AlN(0001), with three F for every four top Al atoms, after adsorbing 4.0 HF per nm², 1.00 nm² cell by r2SCAN+rVV10 (remark: a rebuilt layer, which a real surface needn't reach; from a provisional projection; the polar slab has an unscreened field) => average ICOHP of the H-N bonds for added H coordinated to 1 N -8.80 eV, average H–N ICOBI of added H atoms coordinated to 1 N 0.83